Crystal  Space group  Case  Method  Remark  m_e* [m0]  measured
Zn3NaKO4  No. 8  -  PBEsol  -  0.25  -
In3Al2B3P8  P222  +1% biaxial strain in the (010) plane  PBEsol  doubtful  0.37  -
CdAl2O4 (cadmium aluminum oxide)  No. 111  -  rSCAN  -  0.37  -
InSbS  No. 12  -  PBEsol+D3(BJ)  -  0.17  -
Sn3BaO4  No. 190  -  r2SCAN+rVV10  -  0.53  -
LuAlH6  R-3m  at 6 GPa  HSE06  -  0.28  -
C8H6Te2  P21/c  at 1.5 GPa  rVV10  doubtful  1.58  -
demicheleite-(Cl) (BiSCl)  Pnma  -  rev-vdW-DF2  -  0.76  -
Bi2SbGaS6  R3m  -  rVV10  doubtful  0.28  -
GaB4As3PSb  P1  -  PBEsol  doubtful  0.30  -
CaSrCsO6I  No. 146  -  HSE06  -  0.58  -
SnGe3Se2Te2  R3m  -  rev-vdW-DF2  -  0.39  -
MgZn3S4  P-43m  -  r2SCAN  -  0.21  -
ZnN6  No. 5  -1% biaxial strain in the (001) plane  r2SCAN  doubtful  1.31  -
21R-carborundum  No. 160  +4.5% shear strain between [1-100] and [0001]  r2SCAN  -  0.46  unstrained SiC (α, P63mc): electron mass = 0.6 m_e (averaged effective mass)
CIN  No. 59  -  LDA  doubtful  0.90  -
NbZnAgO4  No. 82  -0.75% biaxial strain in the (001) plane  LDA  -  0.64  -
Zn2HgMgTe4  No. 38  -  HSE06  -  0.09  -
FeLa2LiO6  No. 148  -  HSE06  not the ground state  1.59  -
MoW2Se4Te2  No. 156  +0.75% biaxial strain in the (0001) plane  r2SCAN+D3(BJ)  -  0.44  -
antifluorite magnesium methanide  -  -2.25% biaxial strain in the (001) plane  optB88-vdW  -  0.26  -
Ba3Sn2GeF18  R32  -  vdW-DF2  -  0.71  -
CaCu2GeS2Te2  No. 1  -  r2SCAN  -  1.16  -
Ca2AlNbO6  C2/m  -  r2SCAN  -  1.19  -